Simulation summary

transition-state theory on rev-vdW-DF2//r²SCAN+rVV10 (no better than guessing on published processes) run on bare TiSi₂(001) (C54 phase) vs OH-terminated amorphous SiO₂ (4.1 groups/nm²), initial uptake of tricarbonyl(trimethylenemethane)ruthenium after the inhibitor pyridine (100 Pa; a full layer wherever it stays), gas-phase precursor at a pressure of 10 Pa (remark: this method missed its lab check on sticking probabilities; first steps on ideal surfaces, not a film's selectivity; one patch of a glass that a learned potential made; the limits are for a further step that takes 1 s or no time; the reference surface relaxed to a lower form; the slab has a lower form; this approach missed its lab check on selectivity; uptake on TiSi2(001) is rough) finished: lower limit of lg(r_TiSi₂(001)/r_SiO₂) at 250 °C = -17.6, lower limit of lg(r_TiSi₂(001)/r_SiO₂) at 350 °C = -14.9, upper limit of log10 of the uptake rate on TiSi₂(001) over that on SiO₂ at 250 °C = -15.2, upper limit of log10 of the uptake rate on TiSi₂(001) over that on SiO₂ at 350 °C = -10.8